Simulation summary

Formula  Case  Theory  Remark  0 K thermochemical threshold energy [eV]
the gas-phase dissociative electron attachment e⁻ + GaH2Et → GaHEt + H⁻  -  B2GP-PLYP-D3(BJ)//ωB97X-D3(BJ)  not checked against measurements  2.83
gas-phase negative ion formation via e⁻ + B2Cl4 → BCl2BCl + Cl⁻  parent molecule: diboron tetrachloride  r²SCAN-D4//ωB97X-D3(BJ)  not checked against measurements  1.02
gas-phase dissociative electron attachment e⁻ + HfCpCl2 → HfCl2⁻ + Cp  -  CCSD(T)//ωB97X-D3(BJ)  not checked against measurements  3.29
gas-phase DEA reaction BBr2I + e⁻ → BBrI⁻ + Br  -  ωB97M-V//ωB97X-D3(BJ)  not checked against measurements  2.37
the gas-phase dissociative electron attachment e⁻ + RuFCl2 → RuCl2⁻ + F  -  r²SCAN-D4//ωB97X-D3(BJ)  not checked against measurements  1.23
gas-phase dissociative electron attachment e⁻ + HfCpMe → HfMe⁻ + Cp  -  ωB97M-V//ωB97X-D3(BJ)  not checked against measurements; spin-contaminated  4.39
gas-phase dissociative electron attachment e⁻ + ZnMe(vinyl) → ZnMe + C2H3⁻  -  CCSD(T)//ωB97X-D3(BJ)  not checked against measurements  2.93
gas-phase DEA reaction Sb(CF3)Cl2 + e⁻ → Sb(CF3)Cl⁻ + Cl  -  r²SCAN-D4//ωB97X-D3(BJ)  not checked against measurements  1.33